First-principles data

- β-silicon carbide, Bi<sub>Si</sub>, +1 charge state, 1 × 10²⁰ defects per cm³, at 300 K within the relaxation time approximation, excluding scattering by free carriers: r2SCAN + T-matrix and Boltzmann transport (remark: this method missed its lab check on dopants that give free carriers; the defect's scattering is probably a little low) cut-off frequency below which phonon modes account for 50% of the lattice heat conduction 6.9 THz, phonon mean free path at 50% cumulative thermal conductivity 75 nm